Calculated properties

compound & space group & case & functional & remark & result \\
\hline
gaseous NsBu2 & - & name: di-sec-butylaminyl radical & binary-encounter-Bethe (BEB) theory on Hartree-Fock orbitals with an ωB97M-V threshold & not checked against measurements & k$_{iz}$ (Maxwellian, T$_{e}$ = 2 eV) 3.3e-16 m³/s; k$_{iz}$ (Maxwellian, T$_{e}$ = 3 eV) 3.1e-15 m³/s; k$_{iz}$ (Maxwellian, T$_{e}$ = 5 eV) 2.4e-14 m³/s; k$_{iz}$ (Maxwellian, T$_{e}$ = 10 eV) 1.4e-13 m³/s \\
bare Pt(111) surface & - & one impact of a neutral 14.3 eV Xe atom, angle to normal: 45°, impact parameters: 0.97 Å and 1.34 Å (two top-layer Pt atoms), slab temperature: 0 K, depth origin: topmost host atom, positive downward & r²SCAN molecular dynamics & one trajectory, not a mean & ΔE$_{pot}$(t = 1.3 fs) -0.07 eV; ΔE$_{pot}$(t = 16.5 fs) -0.11 eV; ΔE$_{pot}$(t = 30.6 fs) -0.13 eV; ΔE$_{pot}$(t = 44.7 fs) -0.02 eV; ΔE$_{pot}$(t = 59 fs) 0.59 eV; ΔE$_{pot}$(t = 73.8 fs) 2.08 eV \\
niobium (Nb) & No. 229 & Si$_{i}$ diffusion & DFT (r2SCAN) & - & Bader charge on Si at the saddle point -1.16 e; μ(Si) at the transition state 0.0 Bohr magnetons; transition-state relaxation volume 20.7 Å^3; minimum Si-Nb distance at the transition state 2.38 angstrom \\
polar orthorhombic ZrO$_{2}$ (space group Pca2_1) with 3.12% of the cations replaced by Mg and 3.12% by Mo & - & cell and ions relaxed to zero stress, single Zr$_{30}$MgMoO$_{64}$ SQS cell & r²SCAN+rVV10 & - & mean Bader charge on Mg atoms 1.78 e; mean Bader charge on Zr atoms 2.69 e; mean Bader charge on Mo atoms 2.85 e; mean Bader charge on O atoms -1.33 e \\
unimolecular decomposition ScFCl2⁻ → F⁻ + ScCl2 in vacuum & - & - & ωB97M-V//ωB97X-D3(BJ) & not checked against measurements; unsure, as CCSD(T) disagrees & dissociation energy (T = 0 K) 4.94 eV \\
MoS$_{2}$⁺ → S⁺ + MoS in the gas phase & - & - & ωB97M-V//ωB97X-D3(BJ) & not checked against measurements & dissociation energy (T = 0 K) 6.76 eV \\
nickel disilicide (NiSi$_{2}$) & - & (113) surface plane, structure: fluorite (C1), reconstruction: none, vicinal to: (111), terrace termination: full Si-Ni-Si layer, edge termination: second lowest in PBEsol energy at mid-range μ, least coordinated atom: Si (CN 5), Si surplus over bulk and terraces: 1 per period & RPBE on rescaled PBEsol geometries & not checked against measurements & work function 4.65 eV \\
glassy SiO$_{2}$ & - & one HF molecule, at the minimum-energy site of one simulation cell, centre 2.78 Å from the closest atom of the guest-free glass, closest contact H···O = 1.78 Å & rev-vdW-DF2 on r²SCAN+rVV10 geometries & not checked against measurements; a learned potential made the glass & solution energy (relative to the free gas, negative if bound) -0.46 eV \\
CoSi2 & Fm-3m & 0.2 at.% excess Si & r²SCAN + dilute-defect thermodynamics & this method missed its lab check on diffusion in compounds & apparent activation energy for diffusion by the Co vacancy mechanism at 300 °C, including vacancy formation and migration 3.05 eV; apparent activation energy for diffusion by the Si vacancy mechanism at 300 °C, including vacancy formation and migration 4.52 eV; effective activation energy for diffusion via the Si antisite-vacancy pair at 300 °C (formation + migration) 2.79 eV; Q$_{2V}$,eff at 300 °C (E$_{f}$,2V + E$_{m}$,2V) 3.82 eV; total effective activation energy Q for diffusion by Co_i at 300 °C, sum of interstitial formation and migration terms 3.66 eV; total effective activation energy Q for diffusion by Si_i at 300 °C, sum of interstitial formation and migration terms 4.14 eV \\
dissociation of adsorbed SiCl$_{2}$SiCl$_{3}$ to adsorbed SiCl$_{3}$ and SiCl$_{2}$ on Sc/Si-terminated ScSi(010) (c < a < b setting) & - & - & harmonic transition-state theory on optB88-vdW//rev-vdW-DF2 & the same calculation in rev-vdW-DF2 missed its lab check on barriers; a bond is so stretched that an adsorbate may be little more than its pieces; only an estimate, as no saddle converged; further bonds break past the saddle & log10 of the forward rate constant in s⁻¹ at 200 °C 10.0; log10 of the forward rate constant in s⁻¹ at 300 °C 10.5; log10 of the forward rate constant in s⁻¹ at 400 °C 10.9 \\
gas-phase dissociation MgCp → Mg + Cp & - & - & CCSD(T)//ωB97X-D3(BJ) & not checked against measurements & bond dissociation energy at 0 K 1.99 eV \\
amorphous In-Ga-Zn oxide (In:Ga:Zn = 3:1:2) & - & O atom (neighbours Zn at 2.00 Å (which has 4 O), Zn at 2.00 Å (4 O), Ga at 2.09 Å (5 O), In at 2.16 Å (6 O)), defect-free, quenched sample 1, 1 eV broadening, energy scale calibrated to ZnO's measured peak & r²SCAN with half a core hole & such values missed their lab check; a learned potential made the glass & X-ray absorption onset E$_{onset}$ at the O K edge (0.25 Mb criterion) 531.40 eV; O K-edge absorption centroid position in the 528–548 eV window 538.88 eV; position of the 1st of 4 absorption peaks at the O K edge 533.8 eV; E$_{peak}$ (O K-edge XAS, 2nd of 4 peaks) 537.0 eV; O K-edge absorption peak energy (3rd of 4 peaks) 539.3 eV; O K-edge NEXAFS peak position (4th of 4) 541.8 eV \\
otherwise H-covered Si(001)-2×1 with rebonded SB steps & - & reaction SiH4(g) → SiH3* + H* (dissociative adsorption) at the two atoms of the upper terrace's last dimer (bare Si and bare Si), 4.73 nm² cell & HSE06-D3(BJ)//r²SCAN+rVV10 & not checked against measurements & ΔE$_{ads}$ before reaction (negative if bound) -0.34 eV; reaction energy relative to the separated reactants -2.34 eV \\
amorphous InGaZnO$_{4}$ with a low mass density of 4.75 g cm⁻³ & - & O atom (bonded to 2 In and 1 Zn; 3.41 Å from the defect) at an O vacancy (charge +2; the missing O was bonded to 2 In and 1 Ga; nearest metals In at 2.2 Å, Ga at 2.3 Å, Zn at 2.8 Å and In at 3.3 Å) & DFT (r2SCAN) & not checked against measurements; a learned potential made the glass; includes a lasting rearrangement of the glass; without the cell's charged background, about 0.2 eV higher per unit of positive charge; with the core hole its sign may differ & O 1s binding energy shift in the initial-state approximation, relative to the O mean in the pristine film 0.06 eV; change in the atom's initial-state O 1s binding energy on introducing the defect 0.43 eV \\
fcc Ir bicrystal boundary of asymmetric tilt type, 25.9° about [111], plane pair ($\bar{9}$ 16 $\bar{7}$)/($\bar{1}$ 1 0) & - & - & r²SCAN + Landauer transport & this method missed its lab check & area-specific resistance 0.636 fΩ m²; average probability that an electron coming from the ($\bar{9}$ 16 $\bar{7}$) grain is reflected 55.6 %; average probability that an electron coming from the ($\bar{1}$ 1 0) grain is reflected 56.5 %; area-normalised Landauer conductance, G/A 0.8812 ×10¹⁵ S/m² \\
gas-phase ion-pair formation e⁻ + Rh(C5Me5) → Rh⁻ + C5Me5⁺ + e⁻ & - & - & ωB97M-V//ωB97X-D3(BJ) & not checked against measurements; an atom's spin-orbit lowering may be too small & thermodynamic threshold energy at 0 K 8.89 eV \\
copper (Cu) & No. 225 & cleavage fracture on a (111) plane decorated with Ta_Cu substitutional defects, Γ_Ta = 4.52 nm⁻² (1 per 4 primitive 2D cells), cell charge q = 0, cleaved between atomic planes spaced by 2.06 Å & RPBE on rescaled r²SCAN geometries & not checked against measurements & relaxed W$_{sep}$ (total for the two surfaces) 2.45 J/m2 \\
amorphous SiO2 with one OH group to six Si (modelled as Si36O75H6) & - & reaction Si-OH + H2O → Si-OH + H2O of one molecule with one Si-OH bond, at one 1.62 Å bond picked for a low product, with the attacked Si bonded to 4 O, and the leaving O to 1 H and 1 Si at an angle of 116° to the bond & rev-vdW-DF2 on r²SCAN+rVV10 geometries & barely checked against measurements; the glass is a bond-switching model; probably about 0.2 eV too low, to judge by coupled cluster on molecules; leaves out any barrier to the bond's final parting & saddle-point energy (isolated molecule + pristine glass taken as zero) 0.78 eV; reaction barrier measured from the molecule's most stable state beside the bond 0.81 eV \\
the gas-phase reaction Al(C2H5)2Cp → Al(C2H5)2 + Cp & - & - & RPBE//PBE0-D3(BJ) & not checked against measurements & Δ$_{r}$H(298 K) 267.1 kJ mol⁻¹ \\
isolated system of one neutral zirconium atom and one neutral gold atom & - & zero of energy at infinitely separated atoms, lowest electronic state obtained & scalar-relativistic CCSD(T) & not checked against measurements & potential energy of interaction with the atoms 2.2 Å apart -1.451 eV \\
c-indium oxide & - & point defect Fe$_{i}$, 1 × 10^20 defects per cm^3, each with charge +2 and 4 unpaired electrons, no phonon scattering by free carriers & HSE06 (partly with r²SCAN force constants) + T-matrix and Boltzmann transport & the same calculation in r2SCAN missed its lab check on dopants that give free carriers; the defect's scattering is probably a little low; leaves out scattering by the defect's spin or reorientation; may not be converged in the phonon mesh; rough, as an atom is too loosely held to be harmonic; rough, as it relaxed to another structure than r2SCAN's; that move may be an artifact of one k-point & lattice thermal conductivity at 300 K with a boundary scattering length of 20 nm 2.98 W m⁻¹ K⁻¹; lattice thermal conductivity at 300 K with a boundary scattering length of 100 nm 4.02 W m⁻¹ K⁻¹; lattice thermal conductivity at 300 K with a boundary scattering length of 1000 nm 5.54 W m⁻¹ K⁻¹ \\
bond scission in a free AuCl(N$_{2}$) molecule to form AuCl and N$_{2}$ & - & - & PBE0-D3(BJ)//ωB97X-D3(BJ) & not checked against measurements & bond dissociation energy at 0 K 1.29 eV \\
the reaction AlH2(acac)* → AlH2* + acac* on Al-terminated RuAl(100) & - & acac: acetylacetonate & harmonic transition-state theory on optB88-vdW//rev-vdW-DF2 & the same calculation in rev-vdW-DF2 missed its lab check on barriers; an earlier saddle may be higher & log10 of the forward rate constant in s⁻¹ at 200 °C -0.9; log10 of the forward rate constant in s⁻¹ at 300 °C 2.0; log10 of the forward rate constant in s⁻¹ at 400 °C 4.0; log10 of the reverse rate constant in s⁻¹ at 300 °C, per site at unit coverages 9.9; log₁₀ of the surface reaction probability per collision from the gas phase at 300 °C 0.0 \\
Rh$_{2}$Si & No. 62 & point defect V$_{Rh}$, Wyckoff 4c site of Rh, shortest interatomic distance 2.39 Å (to Si) & RPBE + defect scattering theory & not checked against measurements & orientationally averaged specific residual resistivity (dilute limit) 36.4 μΩ cm per at.% \\
splitting of MoO(CH$_{3}$)Cl$_{3}$* into co-products MoOCl$_{3}$* and CH$_{3}$* on the (110) face of molybdenum & - & - & harmonic transition-state theory on optB88-vdW//rev-vdW-DF2 & the same calculation in rev-vdW-DF2 missed its lab check on barriers; a lower path, on which other bonds change too, may exist; a reactant or product has no intact minimum & log10 of the reverse rate constant in s⁻¹ at 300 °C, per site at unit coverages -1.8 \\
gas-phase reaction Al(CH3CH(CH2)CH3)2(hfac) → Al(CH3CH(CH2)CH3)2 + hfac & - & hfac: hexafluoroacetylacetonate & optB88-vdW//PBE0-D3(BJ) & not checked against measurements & Δ$_{r}$H(298 K) 567.7 kJ mol⁻¹ \\
vacant O site with chlorine introduced, located close to where amorphous Al$_{2}$O$_{3}$ meets the (001) face of bixbyite In$_{2}$O$_{3}$ & - & located in bixbyite-type In$_{2}$O$_{3}$ at a distance of 2.4 Å from interface 1 & hybrid DFT (HSE06) & one site in one model; not checked against measurements & passivation energy E$_{pass}$ relative to Cl$_{2}$ molecules at E$_{F}$ = E$_{VBM}$ + E$_{g}$/2 of bixbyite In$_{2}$O$_{3}$ (< 0 if exothermic) 0.06 eV; passivation reaction energy (negative if exothermic) from HCl, releasing 1/2 H2 (Fermi level at mid-gap of bixbyite In2O3) 1.04 eV \\
amorphous In-Ga-Zn oxide (In:Ga:Zn = 2:2:1) & - & Ga atom (bonded to 4 O at 1.85 to 1.87 Å), defect-free, quenched sample 6 & HSE06 on r²SCAN geometries & such values missed their lab check; a learned potential made the glass & ⁷¹Ga QCC (C_Q) 17.8 MHz \\
MeSH adsorbed on bare Cu2O(111) & - & coverage 0.81 per nm², intact & r²SCAN+rVV10 & not checked against measurements & E$_{ad}$ (negative values indicate attraction to the surface) -1.56 eV \\
elementary step Al(CH$_{3}$)$_{2}$Cl* + TiBr$_{4}$* → Al(CH$_{3}$)$_{2}$BrCl* + TiBr$_{3}$* on the Al-terminated (110) surface of γ-TiAl & - & - & harmonic transition-state theory on optB88-vdW//rev-vdW-DF2 & the same calculation in rev-vdW-DF2 missed its lab check on barriers; the program warned about an electronic state; close to its periodic image, so may depend on the cell's size; only an estimate, as no saddle converged; further bonds break past the saddle & log₁₀(k$_{1}$/s⁻¹), forward step, per site with θ = 1 for each adsorbed reactant, T = 200 °C 0.7; log₁₀(k$_{1}$/s⁻¹), forward step, per site with θ = 1 for each adsorbed reactant, T = 300 °C 2.6; log₁₀(k$_{1}$/s⁻¹), forward step, per site with θ = 1 for each adsorbed reactant, T = 400 °C 4.0; log10 of the reverse rate constant in s⁻¹ at 300 °C, per site at unit coverages 3.4 \\
an isolated pair of neutral Ne and V atoms & - & lowest electronic state found & scalar-relativistic r²SCAN & - & HOMO energy at 1.5 Å -2.47 eV; HOMO energy at 1.6 Å -2.44 eV; HOMO energy at 1.8 Å -2.50 eV; HOMO energy at 2 Å -2.60 eV; HOMO energy at 2.2 Å -2.67 eV; HOMO energy at 2.4 Å -2.72 eV \\
4H-silicon carbide & - & O$_{C}$-N$_{C}$, 4H polytype, charge +1, on the C site with 4 Si at 1.89 Å, atom: O with 3 Si at 1.79 to 1.83 Å, part of the defect & PBEsol ΔSCF on r²SCAN geometries & such values missed their lab check & O 1s core-level binding energy shift relative to substitutional O on the C site in charge state +2 -1.05 eV \\